With PBEsol + Landauer transport, we obtain for Ti at the (11-23)[1-100] symmetric tilt grain boundary in hcp Ru (substituted for Ru, areal solute concentration 1.21 atoms/nm²) (remark: the same calculation in r2SCAN missed its lab check on pure metals' clean boundaries; may not be converged) a segregation-induced change in GB specific resistance of 0.006 fΩ m², an ASR (area-specific resistance) of 0.654 fΩ m², a mean electron reflectance of 53.0 % and a G/A (Landauer) of 0.8117 ×10¹⁵ S/m².

With LAK + Landauer transport, we obtain for C-doped Σ5 (210)[001] symmetric tilt grain boundary in fcc Cu (interstitial, 3.5 solute atoms/nm²) (remark: the same calculation in r2SCAN missed its lab check on pure metals' clean boundaries) a segregation-induced change in GB specific resistance of 0.273 fΩ m², an ASR (area-specific resistance) of 0.419 fΩ m², a mean electron reflectance of 32.6 % and a G/A (Landauer) of 0.7780 ×10¹⁵ S/m².